First-principles data

Task: estimate the DFT-HSE06 result for an orthorhombic Y2Ni2Sn(010) slab (space group Immm, No. 71) (film thickness 5.6 Å) (remark: doubtful: it includes the strain energy of another functional's geometry).
Answer: surface formation energy 1.25 J m-2

Task: estimate the DFT-r2SCAN result for a tetragonal Ir3InAl2(110) slab (space group P4/mmm, No. 123) (film thickness 4.2 Å).
Answer: surface formation energy 2.17 J m-2

Task: estimate the HISS result for the (11-20) surface of Zr3Ta2AlC2 (space group P3m1) (4.7 Å film) (remark: doubtful: it includes the strain energy of another functional's geometry).
Answer: surface formation energy 2.54 J m-2

Task: estimate the DFT-PBEsol result for the (100) surface of CdZn2Te3 (space group Cmc21) (19.7 Å film).
Answer: surface formation energy 0.28 J m-2

Task: estimate the mBEEF result for a tetragonal LiUN2(001) slab (space group I4_1/amd, No. 141) (film thickness 13.8 Å) (remark: doubtful: it includes the strain energy of another functional's geometry).
Answer: surface formation energy 0.69 J m-2

Task: estimate the LAK result for a rocksalt zinc monoxide(110) slab (space group Fm-3m, No. 225) (film thickness 9.1 Å) (remark: doubtful: it includes the strain energy of another functional's geometry).
Answer: surface formation energy 1.65 J m-2

Q: What does DFT-r2SCAN give for the (001) surface of Mg5YAg6 (space group P2/m) (14.2 Å film)?
A: The surface formation energy is 0.92 J m-2.

Task: estimate the DFT-HSE06 result for a tetragonal Zr3Se2(100) slab (space group I4/mmm, No. 139) (film thickness 3.7 Å) (remark: doubtful: it includes the strain energy of another functional's geometry).
Answer: surface formation energy 1.65 J m-2

Task: estimate the DFT-r2SCAN result for a tetragonal TiMoN(100) slab (space group P4/nmm, No. 129) (film thickness 4.6 Å).
Answer: surface formation energy 2.90 J m-2

Q: What does DFT-HSE06 give for a tetragonal Rb2CdF2Cl2(100) slab (space group I4/mmm, No. 139) (film thickness 6.9 Å)?
A: The surface formation energy is 0.26 J m-2.

Task: estimate the WC result for an orthorhombic Ag3Cu7(110) slab (space group Pmmm, No. 47) (film thickness 4.0 Å) (remark: doubtful: it includes the strain energy of another functional's geometry).
Answer: surface formation energy 1.55 J m-2

Q: What does DFT-r2SCAN give for the (11-20) surface of WN2 (space group P6422) (12.6 Å film)?
A: The surface formation energy is 2.70 J m-2.

Q: What does DFT (LDA) give for a rhombohedral KYTe2(10-10) slab (space group R-3m, No. 166) (film thickness 10.2 Å) (remark: doubtful: it includes the strain energy of another functional's geometry)?
A: The surface formation energy is 0.94 J m-2.

Q: What does PET-MAD-S 1.6 (machine-learned potential) give for a monoclinic Pd2Au(001) slab (space group C2/c, No. 15) (film thickness 9.2 Å)?
A: The surface formation energy is 1.23 J m-2.

Q: What does DFT (LDA) give for an orthorhombic ZrTiN(010) slab (space group Pmmn, No. 59) (film thickness 10.3 Å) (remark: doubtful: it includes the strain energy of another functional's geometry)?
A: The surface formation energy is 2.08 J m-2.

Task: estimate the DFT-HSE06 result for a cubic IrNiSi(110) slab (space group F-43m, No. 216) (film thickness 15.4 Å) (remark: doubtful: it includes the strain energy of another functional's geometry).
Answer: surface formation energy 2.21 J m-2

Task: estimate the DFT-HSE06 result for the (110) surface of HfPd2Au (space group P4/mmm) (7.3 Å film) (remark: doubtful: it includes the strain energy of another functional's geometry).
Answer: surface formation energy 1.39 J m-2

Task: estimate the WC result for a monoclinic In2Ti2O7(110) slab (space group C2/m, No. 12) (film thickness 10.4 Å) (remark: doubtful: it includes the strain energy of another functional's geometry).
Answer: surface formation energy 1.04 J m-2

Q: What does DFT-r2SCAN give for a monoclinic MnPd10(001) slab (space group C2/m, No. 12) (film thickness 11.8 Å)?
A: The surface formation energy is 1.83 J m-2.

Q: What does HSE03 give for the (100) surface of SrRhZn (space group P4/nmm) (9.0 Å film) (remark: doubtful: it includes the strain energy of another functional's geometry)?
A: The surface formation energy is 0.84 J m-2.

Task: estimate the MS1 result for the (101) surface of Z phase (NbCrN) (film thickness 11.1 Å) (remark: doubtful: it includes the strain energy of another functional's geometry).
Answer: surface formation energy 3.55 J m-2

Q: What does DFT-PBEsol give for the (110) surface of Ni8Cu (space group I4/mmm) (15.6 Å film)?
A: The surface formation energy is 2.67 J m-2.

Q: What does PET-OMat-S (machine-learned potential) give for a monoclinic Li2UBr6(110) slab (space group C2/m, No. 12) (film thickness 11.3 Å)?
A: The surface formation energy is 0.00 J m-2.

Task: estimate the DFT-r2SCAN result for a triclinic SnHgS2(010) slab (space group P-1, No. 2) (film thickness 10.4 Å).
Answer: surface formation energy 0.39 J m-2

Task: estimate the HISS result for a trigonal Fe2Co2PtNi(11-20) slab (space group P-3m1, No. 164) (film thickness 8.1 Å) (remark: doubtful: it includes the strain energy of another functional's geometry).
Answer: surface formation energy 1.90 J m-2

Task: estimate the DFT-PBEsol result for a monoclinic Ge3Te4(110) slab (space group C2/m, No. 12) (film thickness 11.4 Å).
Answer: surface formation energy 0.30 J m-2

Task: estimate the DFT-HSE06 result for a tetragonal La5PSe4(001) slab (space group I4/mmm, No. 139) (film thickness 15.0 Å) (remark: doubtful: it includes the strain energy of another functional's geometry).
Answer: surface formation energy 0.56 J m-2

Q: What does DFT-PBEsol give for an orthorhombic Pd5NiGeSi2(010) slab (space group Amm2, No. 38) (film thickness 16.9 Å)?
A: The surface formation energy is 1.69 J m-2.

Task: estimate the PBEsol+D4 result for a trigonal Li2UN2(11-20) slab (space group P-3m1, No. 164) (film thickness 3.4 Å).
Answer: surface formation energy 1.38 J m-2

Q: What does DFT-r2SCAN give for a monoclinic La2FeCoCGe2(010) slab (space group Cm, No. 8) (film thickness 6.0 Å) (remark: doubtful: it includes the strain energy of another functional's geometry)?
A: The surface formation energy is 1.71 J m-2.

Q: What does PET-OMat-S (machine-learned potential) give for a tetragonal TmCo2Ge2(100) slab (space group I4/mmm, No. 139) (film thickness 3.9 Å)?
A: The surface formation energy is 1.45 J m-2.

Q: What does DFT-PBEsol give for the (10-10) surface of Ti6In2N (space group P-3m1) (15.3 Å film)?
A: The surface formation energy is 1.76 J m-2.